Relaxed structures from a DFT study of interstitial Ga near the interface of amorphous HfO2 on amorphous In3GaZn2O8

They can include metastable forms and reference structures, such as a clean host or a free molecule. Learned potentials proposed many of the starting structures, and made any amorphous part.

A periodic cell (Ga11Hf40In30O160Zn20, charge +3), relaxed in r2SCAN:
261
Lattice="11 0 0 0 11 0 0 0 26.6804" pbc="T T T"
O 4.4 5.681 0.247
In 1.75 9.286 0.285
O 5.069 0.003 0.471
O 3.519 8.249 0.626
Ga 0.793 4.089 0.765
O 10.524 5.41 0.925
In 9.664 1.806 1.023
Zn 5.079 1.88 1.08
O 0.45 7.804 1.151
O 7.427 9.678 1.425
O 7.013 5.291 1.525
Zn 6.951 7.44 1.462
O 8.889 7.357 1.594
In 9.664 9.373 1.799
O 0.55 2.617 1.893
O 0.736 10.233 1.915
O 1.974 5.043 1.954
In 3.716 6.483 2.033
In 4.836 9.522 1.955
In 1.82 0.989 2.259
Zn 7.245 0.366 2.388
O 3.572 2.164 2.418
In 8.917 5.292 2.367
Ga 0.793 6.46 2.424
O 9.247 0.367 2.501
O 6.436 2.238 2.51
Zn 5.987 4.082 2.622
O 5.394 7.624 2.716
O 9.149 3.209 2.772
O 3.139 10.402 2.975
Zn 3.047 3.818 3.314
O 2.208 7.332 3.254
O 4.608 5.045 3.468
O 5.794 10.672 3.552
O 10.569 5.904 3.68
Zn 4.315 0.881 3.829
In 1.585 9.198 3.774
O 10.321 9.074 3.897
Zn 7.797 2.43 3.99
In 10.977 3.47 4.017
O 0.701 1.308 4.233
O 7.925 5.645 4.243
In 9.971 0.106 4.554
In 5.757 6.619 4.669
In 9.258 7.379 4.699
O 1.868 3.918 4.812
O 7.29 8.115 4.821
O 8.024 0.683 4.941
O 3.508 1.373 5.446
In 6.651 9.939 5.369
O 7.038 3.101 5.654
O 9.768 3.66 5.66
O 3.861 6.914 5.732
O 1.872 9.179 5.826
Ga 8.064 4.666 5.861
In 1.557 1.325 6.231
In 2.612 5.272 6.241
O 6.303 5.506 6.335
O 4.75 9.722 6.355
O 10.735 0.099 6.516
O 9.87 8.022 6.558
Ga 3.402 8.45 6.626
Ga 4.249 0.439 6.874
Zn 5.478 3.592 6.857
In 7.621 1.457 6.974
Zn 0.326 9.21 6.997
O 7.492 10.381 7.218
O 5.559 1.582 7.404
O 8.803 5.382 7.423
O 0.983 5.599 7.433
O 3.799 4.203 7.504
In 10.545 4.04 7.685
O 2.709 0.371 7.844
O 0.851 2.35 7.93
Ga 9.111 7.126 7.936
O 9.075 2.354 8.088
Zn 6.417 6.061 8.145
O 2.959 8.11 8.42
In 10.321 0.612 8.563
O 7.508 7.61 8.737
O 6.346 4.074 8.764
O 0.52 9.785 8.875
Zn 1.386 6.72 8.982
In 7.027 9.729 9.112
O 10.374 7.063 9.274
Zn 5.402 1.333 9.422
Zn 2.093 2.074 9.396
In 2.633 9.96 9.473
In 4.339 4.46 9.554
O 4.921 10.408 9.59
O 7.272 1.192 9.695
O 9.071 10.062 9.73
In 8.007 3.376 9.761
O 10.024 4.291 9.797
O 5.314 6.409 9.758
O 3.981 2.463 9.9
O 2.659 5.657 10.177
Ga 10.508 8.819 10.267
O 10.433 1.259 10.508
O 2.291 0.544 10.748
In 3.728 7.377 10.667
O 1.288 7.938 10.726
Ga 9.773 5.955 10.784
In 6.973 7.101 11.025
In 8.54 0.599 11.246
O 1.642 3.034 11.194
O 7.976 5.297 11.158
O 6.601 9.13 11.151
O 9.135 7.7 11.335
In 10.599 3.092 11.594
O 3.47 9.18 11.576
Ga 5.097 10.15 11.568
Zn 0.739 0.413 11.836
O 8.485 2.726 11.768
In 3.552 1.968 11.956
O 4.043 4.109 12.083
In 2.039 4.877 12.071
O 10.815 9.713 12.064
O 5.418 0.913 12.229
O 10.862 5.295 12.17
O 5.256 6.852 12.468
In 1.358 8.369 12.775
Zn 8.078 4.271 12.892
O 8.066 10.728 13.036
O 10.786 1.537 13.14
In 9.117 8.825 13.103
Ga 4.987 5.18 13.194
O 2.293 6.529 13.413
O 2.603 1.028 13.598
O 5.159 9.867 13.642
O 6.41 4.196 13.771
O 1.207 3.947 13.939
O 10.68 7.598 13.925
O 7.66 7.744 14.047
Zn 5.791 8.052 13.972
Hf 6.349 0.415 14.175
Zn 3.365 10.386 14.346
O 9.234 4.693 14.387
Hf 0.049 5.678 14.357
Zn 9.737 0.761 14.644
Hf 1.137 2.08 14.652
O 2.213 8.803 14.718
O 5.23 1.977 15.047
O 4.339 5.342 14.962
Hf 3.121 6.968 15.341
O 8.057 0.457 15.394
O 0.455 10.994 15.36
Zn 8.295 6.771 15.515
O 10.374 2.462 15.673
Hf 5.826 3.942 15.711
O 4.862 8.015 15.704
O 1.509 5.876 15.929
O 5.811 10.743 16.129
O 2.437 2.381 16.201
O 10.001 6.019 16.266
O 3.115 10.7 16.341
O 7.49 2.847 16.381
Hf 9.233 3.953 16.372
O 7.018 5.454 16.36
Hf 1.319 9.747 16.57
Hf 4.301 1.262 16.74
O 7.619 7.982 17.069
Hf 5.819 8.981 17.218
Hf 7.789 0.963 17.29
O 4.596 3.498 17.297
O 2.484 7.831 17.309
O 10.805 8.298 17.381
O 0.119 4.141 17.57
O 9.537 10.665 17.601
Hf 0.593 6.413 17.663
Hf 2.003 3.33 17.872
O 5.849 1.307 18.145
O 8.63 4.632 18.247
Hf 7.075 6.031 18.324
Hf 9.053 8.811 18.329
O 9.201 2.011 18.371
O 5.268 7.366 18.377
O 1.358 10.632 18.46
O 7.284 10.125 18.574
O 3.33 1.91 18.661
O 4.599 9.852 18.746
O 2.172 5.179 18.756
O 0.835 2.152 19.073
Hf 3.477 8.12 19.13
Hf 10.544 0.489 19.166
Hf 5.159 3.052 19.317
Hf 10.105 3.651 19.382
O 5.983 4.832 19.377
O 8.363 7.141 19.483
O 10.648 5.791 19.552
O 1.406 7.697 19.754
Hf 2.579 0.552 20.021
O 10.016 9.514 19.985
Hf 6.121 10.969 20.092
O 6.728 2.139 20.178
Hf 1.507 5.745 20.643
O 3.686 6.718 20.573
O 4.508 1.033 20.726
O 2.933 9.595 20.73
O 9.875 1.84 20.774
O 8.709 4.202 20.849
O 0.756 0.119 20.974
O 4.286 3.703 21.1
O 0.501 3.953 21.064
Hf 9.269 6.179 21.144
Hf 0.704 9.029 21.225
O 7.768 0.251 21.43
O 5.844 9.517 21.545
Hf 8.066 2.381 21.564
O 2.338 1.911 21.654
O 0.114 6.903 21.91
Hf 4.466 5.593 21.991
O 8.135 7.63 22.044
Hf 0.416 2.112 22.134
O 6.481 5.349 22.444
O 2.399 5.596 22.487
Hf 8.057 9.577 22.529
Hf 4.101 2.131 22.56
Hf 4.049 9.183 22.578
O 10.141 9.403 22.743
O 1.998 8.56 22.82
O 6.392 2.365 23.048
O 4.112 0.122 23.13
O 9.03 5.464 23.102
O 4.738 7.337 23.247
O 9.144 2.434 23.369
O 4.376 4.069 23.627
O 0.65 0.644 23.719
O 0.556 3.268 23.822
Ga 6.274 4.106 23.805
Hf 7.476 6.695 23.812
Hf 1.413 6.845 23.775
O 7.267 8.692 24.204
O 8.606 10.841 24.237
O 3.238 1.988 24.545
Hf 9.817 4.219 24.482
Hf 10.512 10.177 24.633
Hf 7.652 1.596 24.72
O 3.905 9.224 24.783
O 6.168 0.247 24.878
O 0.048 5.864 24.926
O 5.938 5.758 24.956
O 2.867 6.218 25.013
O 7.714 3.701 25.055
Hf 4.12 0.181 25.237
O 0.616 8.463 25.226
Hf 1.145 1.83 25.311
O 8.518 6.293 25.506
Hf 4.542 7.368 25.501
Hf 3.72 4.275 25.592
Hf 7.288 9.851 26.057
O 10.789 0.533 26.167
O 10.44 3.13 26.171
O 9.3 9.132 26.19
O 5.252 3.16 26.306
O 2.074 3.471 26.3
O 2.364 0.278 26.358
Hf 10.128 7.114 26.353
Zn 6.66 4.696 26.484
O 6.126 8.203 26.485
O 7.969 1.08 26.619

A periodic cell (Ga11Hf40In30O160Zn20, net moment 1 μB), relaxed in r2SCAN:
261
Lattice="11 0 0 0 11 0 0 0 26.6804" pbc="T T T"
O 4.345 5.609 0.301
In 1.858 9.14 0.297
O 4.285 0.165 0.458
O 3.678 8.209 0.599
Ga 0.748 4.051 0.774
O 10.442 5.374 0.898
In 9.649 1.788 1.019
Zn 4.945 1.936 0.951
O 0.492 7.713 1.124
O 6.869 9.757 1.207
O 6.996 5.362 1.536
O 8.873 7.429 1.563
Zn 6.933 7.547 1.555
In 9.916 9.313 1.822
O 0.892 10.228 1.813
O 0.497 2.605 1.916
O 1.952 5.045 1.916
In 4.809 9.651 1.989
In 3.764 6.486 2.092
Zn 7.246 0.374 2.241
O 6.389 2.238 2.319
O 9.212 0.22 2.427
O 3.556 2.248 2.436
In 8.896 5.307 2.413
In 1.806 1.019 2.451
Zn 5.935 4.075 2.501
Ga 0.828 6.443 2.474
O 9.081 3.196 2.766
O 5.383 7.689 2.758
O 3.175 10.442 3.144
O 2.241 7.342 3.254
Zn 3.023 3.866 3.363
O 4.631 5.048 3.472
O 5.843 10.786 3.558
O 10.57 5.894 3.683
Zn 4.384 1.016 3.837
Zn 7.687 2.401 3.922
O 10.451 9.049 3.928
In 1.687 9.189 3.932
In 10.921 3.493 4.048
O 0.645 1.366 4.287
O 7.933 5.687 4.277
In 9.971 0.071 4.577
In 5.78 6.638 4.69
In 9.275 7.413 4.737
O 1.83 3.965 4.84
O 7.304 8.157 4.81
O 8.052 0.726 4.936
In 6.667 9.983 5.364
O 3.499 1.425 5.452
O 6.997 3.113 5.607
O 9.742 3.71 5.711
O 3.89 6.915 5.772
Ga 8.046 4.671 5.875
O 1.918 9.101 5.978
In 1.545 1.395 6.27
In 2.593 5.3 6.273
O 6.293 5.501 6.354
O 4.775 9.739 6.394
O 10.761 0.1 6.555
O 9.858 8.054 6.607
Ga 3.479 8.427 6.725
Zn 5.451 3.599 6.838
Ga 4.243 0.461 6.854
In 7.626 1.495 6.944
Zn 0.334 9.214 7.06
O 7.516 10.416 7.226
O 5.56 1.594 7.408
O 3.77 4.184 7.512
O 8.756 5.401 7.469
O 0.96 5.627 7.469
In 10.519 4.068 7.722
O 2.718 0.422 7.857
O 0.828 2.383 7.98
Ga 9.084 7.147 7.965
O 9.054 2.364 8.118
Zn 6.436 6.045 8.167
O 3.014 8.111 8.523
In 10.296 0.609 8.582
O 6.334 4.058 8.768
O 7.481 7.638 8.762
O 0.534 9.789 8.941
Zn 1.351 6.705 9.034
In 7.017 9.76 9.118
O 10.338 7.064 9.309
Zn 5.387 1.349 9.408
Zn 2.082 2.109 9.427
In 4.332 4.463 9.545
In 2.644 10.012 9.473
O 4.893 10.425 9.626
O 7.249 1.173 9.733
In 7.985 3.365 9.785
O 10.009 4.295 9.837
O 5.316 6.395 9.774
O 9.069 10.052 9.755
O 3.976 2.473 9.936
O 2.654 5.644 10.194
Ga 10.502 8.811 10.307
O 10.415 1.255 10.532
In 3.714 7.406 10.62
O 2.286 0.565 10.775
Ga 9.752 5.956 10.82
O 1.244 7.875 10.777
In 6.956 7.115 11.031
O 1.621 3.04 11.228
O 7.954 5.298 11.184
O 6.588 9.151 11.18
In 8.523 0.582 11.268
O 9.116 7.698 11.38
In 10.579 3.088 11.616
O 3.438 9.181 11.637
Ga 5.071 10.153 11.584
Zn 0.725 0.4 11.841
O 8.467 2.715 11.801
In 3.541 1.972 11.982
O 4.008 4.093 12.149
In 2.024 4.891 12.082
O 10.81 9.706 12.104
O 10.839 5.291 12.213
O 5.405 0.911 12.277
O 5.242 6.838 12.491
In 1.369 8.368 12.802
Zn 8.058 4.274 12.902
O 8.066 10.733 13.076
O 10.779 1.524 13.157
Ga 4.974 5.174 13.22
In 9.114 8.812 13.15
O 2.233 6.499 13.484
O 2.581 1.014 13.616
O 5.153 9.862 13.688
O 6.395 4.176 13.792
O 1.183 3.928 13.971
O 10.682 7.595 13.973
Zn 5.792 8.039 13.953
O 7.655 7.726 14.092
Hf 6.332 0.411 14.186
Zn 3.336 10.367 14.336
O 9.21 4.688 14.412
Hf 0.051 5.675 14.385
Zn 9.712 0.719 14.621
Hf 1.129 2.066 14.66
O 2.206 8.782 14.768
O 4.312 5.31 14.997
O 5.187 1.951 15.08
O 8.045 0.414 15.42
Hf 3.1 6.944 15.379
O 0.403 10.946 15.38
Zn 8.278 6.715 15.545
O 10.363 2.417 15.676
Hf 5.793 3.915 15.724
O 4.852 7.979 15.684
O 1.509 5.829 15.971
O 2.437 2.405 16.212
O 5.804 10.753 16.164
O 10.006 5.995 16.29
O 3.051 10.74 16.321
O 7.469 2.814 16.361
Hf 9.226 3.902 16.356
O 6.928 5.45 16.401
Hf 1.298 9.743 16.595
Hf 4.29 1.223 16.786
O 7.617 7.944 17.062
Hf 5.794 8.938 17.175
Hf 7.748 0.921 17.298
O 4.66 3.446 17.363
O 2.495 7.808 17.353
O 10.783 8.303 17.409
O 0.078 4.088 17.586
Hf 0.612 6.441 17.681
O 9.458 10.644 17.674
Hf 1.939 3.302 17.886
O 5.859 1.267 18.236
O 8.575 4.602 18.201
O 9.178 2.021 18.31
Hf 9.001 8.767 18.344
Hf 7.012 5.978 18.367
O 5.283 7.342 18.4
O 4.487 9.867 18.531
O 7.217 10.046 18.546
O 1.213 10.667 18.468
O 3.281 1.891 18.655
O 2.18 5.116 18.756
Hf 10.415 0.524 19.216
O 0.775 2.134 19.154
Hf 3.551 8.136 19.232
Hf 5.162 2.953 19.369
Hf 10.016 3.666 19.369
O 8.336 7.104 19.443
O 5.963 4.779 19.522
O 10.662 5.825 19.491
O 1.446 7.65 19.735
Hf 2.43 0.61 20.021
O 9.921 9.392 20.104
Hf 5.976 10.775 20.057
O 6.73 2.099 20.386
Hf 1.544 5.719 20.628
O 3.667 6.618 20.616
O 4.421 0.988 20.674
O 8.623 4.457 20.703
O 2.724 9.659 20.679
O 9.599 1.983 20.784
O 5.228 9.097 20.915
O 0.562 0.154 20.973
O 0.394 3.997 21.046
O 4.218 3.57 21.103
Hf 9.35 6.275 21.092
Hf 0.748 9.019 21.192
O 7.433 10.717 21.446
O 2.216 1.869 21.685
Hf 7.761 3.004 21.734
O 0.176 6.89 21.897
Hf 4.493 5.406 21.994
O 8.058 7.567 21.955
Hf 0.207 2.128 22.076
Hf 4.016 1.997 22.547
O 6.529 4.774 22.532
O 2.416 5.516 22.469
Hf 4.059 8.98 22.517
Hf 8.425 9.475 22.537
O 2.092 8.436 22.777
O 10.418 9.305 22.847
O 9.004 5.444 23.019
O 4.198 10.943 23.015
O 5.104 7.136 23.101
O 6.256 2.198 23.225
O 9.039 2.478 23.287
O 0.405 0.74 23.613
O 4.2 3.984 23.631
Hf 7.349 6.562 23.666
O 0.48 3.292 23.767
Hf 1.399 6.763 23.765
O 7.454 8.569 24.101
Ga 6.033 3.814 24.224
O 8.742 10.765 24.244
O 3.116 1.77 24.471
Hf 9.734 4.204 24.491
Hf 7.66 1.434 24.706
O 4.119 9.003 24.671
Hf 10.793 10.14 24.758
O 0.048 5.765 24.916
O 2.931 6.206 24.94
O 6.16 0.039 25.031
O 5.912 5.598 24.977
Hf 3.992 10.991 25.13
Hf 1.062 1.866 25.172
O 7.757 3.563 25.157
O 0.623 8.235 25.209
O 8.517 6.148 25.419
O 1.951 10.613 25.449
Hf 3.64 4.303 25.632
Hf 4.637 7.268 25.581
Hf 7.413 9.663 25.923
O 5.201 3.078 26.004
O 10.441 3.15 26.137
O 10.787 0.626 26.187
O 9.43 9.111 26.22
O 2.055 3.382 26.31
Hf 10.146 7.042 26.326
O 6.375 7.911 26.301
Zn 7.144 5.001 26.42
O 7.992 1.008 26.602

A periodic cell (Ga11Hf40In30O160Zn20, net moment 1 μB), relaxed in r2SCAN:
261
Lattice="11 0 0 0 11 0 0 0 26.6804" pbc="T T T"
In 1.734 9.332 0.245
O 4.78 0.13 0.444
O 4.517 5.995 0.474
Ga 0.698 3.996 0.678
O 3.477 8.357 0.706
O 10.458 5.387 0.847
In 9.598 1.851 1.056
O 0.396 7.851 1.069
Zn 4.905 1.907 1.174
O 2.042 5.266 1.27
O 7.546 9.704 1.431
O 6.977 5.37 1.502
O 8.869 7.356 1.476
Zn 6.934 7.528 1.528
In 9.708 9.395 1.812
In 4.796 9.573 1.904
O 0.755 10.293 1.851
O 0.52 2.707 1.973
Ga 0.779 6.424 2.192
In 8.88 5.306 2.339
In 3.758 6.515 2.316
Zn 7.28 0.396 2.362
O 6.431 2.25 2.42
O 9.287 0.404 2.534
In 1.748 1.043 2.458
Zn 5.989 4.106 2.537
O 3.547 2.148 2.584
O 9.086 3.238 2.763
O 5.429 7.698 2.815
O 3.114 10.362 3.072
O 2.085 7.197 3.277
O 10.635 5.827 3.537
O 5.835 10.654 3.489
O 4.658 4.981 3.592
In 1.573 9.124 3.807
Zn 4.315 0.73 3.893
O 10.35 9.07 3.887
Zn 7.743 2.447 3.963
In 10.992 3.598 4.021
Zn 3.467 3.429 4.053
O 0.671 1.427 4.316
O 7.992 5.69 4.267
In 9.986 0.122 4.591
In 5.861 6.657 4.726
In 9.34 7.379 4.72
O 8.022 0.72 4.947
O 1.882 4 4.919
O 7.372 8.143 4.888
O 3.566 1.628 5.404
In 6.699 9.972 5.353
O 7.066 3.141 5.651
O 9.818 3.756 5.702
O 3.935 7.006 5.721
Ga 8.116 4.691 5.884
O 1.892 9.135 5.862
In 1.542 1.463 6.267
In 2.626 5.421 6.284
O 4.741 9.87 6.264
O 6.357 5.526 6.376
O 10.764 0.141 6.561
O 9.923 8.049 6.584
Ga 3.469 8.533 6.636
Ga 4.278 0.581 6.828
Zn 5.514 3.666 6.867
In 7.647 1.496 6.97
Zn 0.366 9.254 7.029
O 7.491 10.424 7.235
O 5.587 1.667 7.432
O 3.817 4.271 7.493
O 8.804 5.422 7.482
O 0.984 5.681 7.469
In 10.565 4.104 7.725
O 2.732 0.443 7.766
O 0.858 2.417 7.997
Ga 9.131 7.176 7.954
O 9.089 2.391 8.111
Zn 6.481 6.084 8.181
O 3.038 8.174 8.446
In 10.328 0.639 8.592
O 6.368 4.096 8.79
O 7.533 7.663 8.762
O 0.565 9.815 8.918
Zn 1.381 6.753 9.027
In 7.049 9.775 9.132
O 10.374 7.095 9.309
Zn 5.422 1.382 9.433
In 2.675 10.057 9.426
Zn 2.086 2.164 9.452
In 4.361 4.5 9.543
O 4.905 10.459 9.61
O 7.285 1.188 9.716
In 8.032 3.395 9.777
O 10.054 4.316 9.84
O 5.343 6.439 9.76
O 9.104 10.078 9.752
O 3.993 2.504 9.917
O 2.683 5.68 10.181
Ga 10.537 8.839 10.301
O 10.456 1.28 10.539
In 3.738 7.454 10.59
O 2.311 0.59 10.745
Ga 9.788 5.981 10.815
O 1.295 7.909 10.763
In 6.987 7.128 11.037
O 1.644 3.059 11.233
O 7.992 5.318 11.176
O 6.582 9.155 11.164
In 8.561 0.611 11.263
O 9.15 7.724 11.371
In 10.605 3.108 11.643
Ga 5.084 10.18 11.569
O 3.466 9.205 11.653
O 8.494 2.734 11.789
Zn 0.77 0.418 11.851
In 3.569 1.992 11.973
O 4.027 4.11 12.126
In 2.049 4.916 12.063
O 10.853 9.72 12.099
O 10.871 5.312 12.208
O 5.428 0.926 12.258
O 5.252 6.832 12.465
In 1.403 8.377 12.802
Zn 8.088 4.295 12.892
O 8.063 10.722 13.03
In 9.153 8.832 13.146
O 10.796 1.529 13.165
Ga 5.002 5.173 13.207
O 2.23 6.489 13.497
O 2.593 1.013 13.584
O 6.412 4.143 13.743
O 5.191 9.881 13.709
Zn 5.821 8.049 13.89
O 1.201 3.918 13.954
O 10.712 7.603 13.978
O 7.68 7.699 14.019
Hf 6.371 0.416 14.177
Zn 3.367 10.387 14.333
O 9.245 4.685 14.398
Hf 0.09 5.673 14.389
Zn 9.759 0.718 14.65
Hf 1.166 2.065 14.666
O 2.264 8.773 14.758
O 4.348 5.286 14.988
O 5.199 1.934 15.062
O 8.08 0.361 15.384
Hf 3.117 6.905 15.377
O 0.455 10.931 15.358
Zn 8.329 6.672 15.453
O 4.878 7.945 15.609
O 10.404 2.404 15.697
Hf 5.841 3.88 15.688
O 1.537 5.775 15.985
O 2.481 2.413 16.207
O 5.858 10.79 16.22
O 7.511 2.761 16.314
O 7.027 5.387 16.33
O 10.04 5.97 16.284
O 3.098 10.771 16.313
Hf 9.249 3.896 16.361
Hf 1.352 9.708 16.559
Hf 4.349 1.24 16.808
O 7.642 7.872 16.989
Hf 5.808 8.863 17.098
Hf 7.764 0.88 17.277
O 4.744 3.402 17.332
O 2.536 7.754 17.327
O 10.832 8.274 17.339
O 0.08 4.062 17.62
O 9.461 10.637 17.617
Hf 0.647 6.404 17.706
Hf 1.942 3.294 17.883
O 8.615 4.573 18.194
Hf 9.048 8.747 18.237
Hf 7.083 5.957 18.289
O 5.314 7.263 18.337
O 5.98 1.296 18.384
O 9.137 1.98 18.365
O 7.224 9.944 18.449
O 1.233 10.597 18.416
O 4.489 9.752 18.451
O 3.333 1.928 18.662
O 2.199 5.106 18.769
O 0.833 2.045 19.077
Hf 10.415 0.482 19.225
Hf 3.585 8.005 19.251
Hf 5.167 3.004 19.399
Hf 10.023 3.586 19.414
O 6.057 4.722 19.405
O 8.348 7.12 19.42
O 10.654 5.776 19.529
O 1.424 7.586 19.678
Hf 2.428 0.512 19.898
O 9.968 9.408 19.95
Hf 5.928 10.495 19.929
O 4.43 0.748 20.485
O 2.716 9.557 20.601
O 8.634 4.404 20.683
Hf 1.511 5.692 20.668
O 3.577 6.555 20.733
O 9.836 1.866 20.765
O 5.138 8.863 20.811
O 0.645 0.077 20.939
O 6.356 2.323 20.967
O 0.521 3.908 21.002
Hf 9.28 6.282 21.075
Hf 0.686 8.985 21.109
O 4.157 3.663 21.217
O 7.322 10.619 21.326
O 2.397 1.729 21.617
O 0.072 6.917 21.875
Hf 0.415 2.071 22.024
Hf 7.49 3.529 22.047
O 8.033 7.58 22.019
Hf 4.371 1.768 22.199
Hf 4.287 5.439 22.313
Hf 3.926 8.96 22.444
O 6.324 5.11 22.525
O 2.209 5.575 22.619
Hf 8.205 9.49 22.61
O 1.939 8.539 22.747
O 10.214 9.336 22.725
O 4.413 10.829 22.929
O 8.839 5.295 22.983
O 4.795 7.265 23.225
O 8.812 2.607 23.299
O 6.09 2.478 23.524
O 0.598 0.62 23.609
O 0.352 3.179 23.76
Hf 7.291 6.582 23.757
Hf 1.3 6.904 23.816
O 3.949 4.519 24.187
O 7.252 8.626 24.221
O 8.65 10.861 24.19
O 3.569 1.817 24.256
Hf 9.664 4.228 24.553
Hf 10.557 10.176 24.605
Hf 7.662 1.63 24.738
Ga 4.864 3.068 24.739
O 3.816 9.13 24.673
O 6.194 0.222 24.943
O 10.996 5.819 24.892
Hf 4.143 0.014 25.126
O 5.951 6.065 25.139
Hf 1.041 1.797 25.229
O 2.71 6.561 25.237
O 0.565 8.443 25.174
O 8.53 6.174 25.365
O 7.898 3.545 25.474
Hf 4.598 7.509 25.61
O 2.249 0.159 25.907
O 10.718 0.552 26.104
O 9.314 9.1 26.1
Hf 7.398 9.889 26.058
O 10.475 3.073 26.159
Hf 3.269 4.848 26.172
O 2.077 3.238 26.274
Hf 10.052 7.12 26.308
Zn 6.776 4.839 26.38
O 4.971 3.411 26.514
O 7.994 0.953 26.62
O 6.016 8.498 26.629
